Computed values

GGA-PBEsol run on FePt5 (P4/mmm) finished: single-crystal elastic constant C13 = 211.1 GPa, single-crystal elastic constant C33 = 350.1 GPa, single-crystal elastic constant C44 = 84.17 GPa, largest local spin magnetic moment μ_spin = 2.882 μB, polycrystalline Poisson's ratio ν (Hill average) = 0.361, polycrystalline longitudinal sound velocity = 4.362 km s⁻¹
rev-vdW-DF2 run on PtS6Zr2 (P-31m, #162), -1% equibiaxial strain in (0001) finished: strong-absorption edge at α = 10 × 10⁴ cm⁻¹ = 1.356 eV, power reflection coefficient at 589 nm = 40.54 %, n at 589 nm = 3.552, k at 589 nm = 1.782, n at 193 nm = 1.792, k at 193 nm = 1.536
r²SCAN run on PbZnSSe (Cm) (remark: doubtful) finished: effective mass of electrons = 0.24 m0
r²SCAN run on CSe2V6 (C2/m, #12) finished: electronic density of states near the Fermi level (within about 0.2 eV) = 0.751 states/eV per atom